Calculated properties

Q: What does DFT-PBEsol give for a neutral Ga vacancy (site 1 of 3) in La4Ga3Sn [Pmm2] (32-atom cell, from the pure elements)?
A: The formation enthalpy is 2.18 eV.

Task: estimate the DFT-PBEsol result for a platinum-on-silver substitution in Ag3 Bi2 Cs1 Rb2 [R-3m, #166] (sublattice concentration 1/12).
Answer: ΔE_sub 0.59 eV

Task: estimate the DFT-r2SCAN result for Ni5AuCu2In4 [P3m1].
Answer: mean density of states in a window of roughly ±0.4 eV centred on EF 0.498 states/eV per atom

Q: What does DFT-r2SCAN give for Mg1 Rh1 Zr1 [P4/nmm, #129]?
A: The mean density of states in a window of roughly ±0.2 eV centred on EF is 0.509 states/eV per atom.

Q: What does DFT (LDA) give for As4 Br4 S3 Se1 [Cm, #8]?
A: The formation energy per atom is -0.51 eV per atom.

Q: What does r²SCAN+D3(BJ) give for I2 Pd1 Se6 [P-1, #2]?
A: The harmonic average of the effective mass of holes over crystal directions is 1.067 m0.

Q: What does vdW-DF-cx give for a neutral Zr vacancy (site 2 of 3) in ZrTaC2 [P3m1] (36-atom cell, from the pure elements) (remark: doubtful: it includes the strain energy of another functional's geometry)?
A: The formation enthalpy is 8.05 eV.

Task: estimate the DFT-r2SCAN result for a molybdenum-on-iron substitution in awaruite (Ni3Fe) (sublattice concentration 1/8).
Answer: unit cell dimension a 3.525 Å, mean dopant–neighbour distance over the 12 closest atoms 2.512 Å and per-atom volume change ΔV/V0 0.953 %